bare Ru(0001) surface, tris(acetylacetonato)ruthenium adsorbed on a full inhibitor layer of bis(dimethylamino)dimethylsilane (bound by SiMe2(NMe2)2 → SiC6H17N2* + ½ H2; 1.9 per nm²), 1.57 nm² cell by r2SCAN+rVV10 (remark: not checked against measurements) -> adsorption energy of the intact molecule, negative when bound -1.09 eV
amorphous HfO2 surface with an OH density of 6.7 nm⁻², SiH3Cl adsorbed, 1.19 nm² cell by ωB97M-V//r2SCAN+rVV10 (remark: not checked against measurements; one patch of a glass that a learned potential made) -> adsorption energy of the intact molecule, negative when bound -0.62 eV
bare W(110), dicarbonyl(methylcyclopentadienyl)(nitrosyl)molybdenum adsorbed on a full inhibitor layer of aniline (bound by aniline → C6H6N* + ½ H2; 2.7 per nm²), 1.48 nm² cell by r2SCAN+rVV10 (remark: not checked against measurements) -> adsorption energy of the intact molecule, negative when bound -0.89 eV
clean TiN (100) facet, tricarbonyl(trimethylenemethane)ruthenium adsorbed on a full inhibitor layer of iodoethane (bound by EtI → C2H5* + I*; 1.7 per nm²), 1.78 nm² cell by optB88-vdW//r2SCAN+rVV10 (remark: not checked against measurements; its electronic state is in doubt) -> adsorption energy of the intact molecule, negative when bound -1.35 eV
α-cristobalite SiO2(101) surface with a single-silanol density of 4.9 nm⁻², HfCl4 adsorbed on a full inhibitor layer of (dimethylamino)trimethylsilane (bound by SiMe3(NMe2) + H* → SiC3H9* + C2H7N; 2.5 per nm²), 1.63 nm² cell by r2SCAN+rVV10 (remark: not checked against measurements) -> adsorption energy of the intact molecule, negative when bound -0.38 eV
bare Rh(111) surface, tetrakis(dimethylamido)hafnium adsorbed on a full inhibitor layer of (dimethylamino)trimethylsilane (bound by SiMe3(NMe2) → SiC5H14N* + ½ H2; 2.0 per nm²), less one molecule per cell,, 0.99 nm² cell by rev-vdW-DF2//r2SCAN+rVV10 (remark: not checked against measurements; its electronic state is in doubt; r2SCAN+rVV10's magnetism here may be an artefact) -> adsorption energy of the intact molecule, negative when bound -1.01 eV
bare Cu(111) surface, (cyclopentadienyl)tris(dimethylamido)hafnium adsorbed on a full inhibitor layer of octylphosphonic acid (bound by OctPO3H2 → PC8H18O3* + ½ H2; 5.4 per nm²), less one molecule per cell,, 1.48 nm² cell by r2SCAN+rVV10 (remark: not checked against measurements; the reference layer relaxed to a lower form) -> adsorption energy of the intact molecule, negative when bound -0.61 eV